Calculated properties

NdBN3H3 (P6_3/m, No. 176) by r2SCAN+rVV10 → ΔEf -0.94 eV atom⁻¹
Pt2ZnO3 (I-4m2, No. 119) by r²SCAN → net magnetization 0.00 μB/atom
Bi3Ba5 (P6_3/mcm, No. 193) by r2SCAN+rVV10 (remark: the magnetic order is undecided) → maximum local magnetic moment 0.06 Bohr magnetons, magnetisation μ0M 0.03 T
TaCuAg2S4 (P-42m, No. 111) by HSE06 → net magnetization 0.00 μB/atom
GeSO4 (Pnma, No. 62) by HSE06 → calculated band gap 6.03 eV
Nb3TeIBr3Cl3 (P-3m1, No. 164) by DD-r2SCANH with spin-orbit coupling → calculated band gap 1.88 eV
1T-SiTe2 (P-3m1) by Eliashberg theory (on r2SCAN's linear response, with PBEsol's spin-orbit correction) → r2SCAN superconducting coherence length in the clean limit, including any spin-orbit correction 91 nm, λ × mean-squared phonon energy from r2SCAN (SOC correction included, if any) 220 meV², logarithmic average phonon frequency ω_log in r2SCAN, including any spin-orbit correction 10.3 meV
CoBe2CuO4 (P6_3/mmc, No. 194) by r2SCAN+U → density ρ 5.11 g/cc, energy relative to competing phases 18 meV atom⁻¹
OsRuRe (010) surface (Ama2, No. 40) by r²SCAN → WF 4.78 eV
Cs2NbO2F5 (Fmm2, No. 42) by HSE06 → calculated band gap 4.48 eV
hR24-WB3 (R-3m) by r2SCAN, harmonic → upper limit of the r2SCAN phonon spectrum 991 cm⁻¹, minimum r2SCAN phonon frequency at cell-doubling zone-boundary points (negative if imaginary) 129 cm⁻¹, first phonon bandgap edge ratio f_upper/f_lower from r2SCAN (1 when no gap exists) 1.81
Ru3OsGa4Al4 (C2) by r²SCAN → density ρ 8.81 g/cc, energy relative to competing phases 2 meV atom⁻¹, energy of cohesion 4.97 eV atom⁻¹